Computed values

| crystal | space group | case | functional | remark | result |
|---|---|---|---|---|---|
| rhombohedral Mg₇Ge₇C₂N₁₂ | R-3 | far pair | PBE | doubtful: it includes the strain energy of another functional's geometry | pair interaction energy (negative = attractive) -0.105 eV |
| orthorhombic La₄CrWO₁₂ | Amm2 | - | PBEsol | - | volume per atom 15.9 Å³/atom |